Calculated properties

## monoclinic zirconium dioxide, vacancy on the O sublattice, single-mode RTA, 300 K, oxygen site of coordination number 4, charge state +2, defects at 1E20/cm3, phonon scattering by carriers ignored
HSE06 (partly with r2SCAN force constants) + T-matrix and Boltzmann transport results
remark: the same calculation in r2SCAN missed its lab check on dopants that give free carriers; the defect's scattering is probably a little low; the host's anharmonic force constants fit less well than usual; a lower structure may have been missed; this charge state may not be the stable one
phonon mean free path (MFP) at which cumulative κ reaches 50% of the total: 25 nm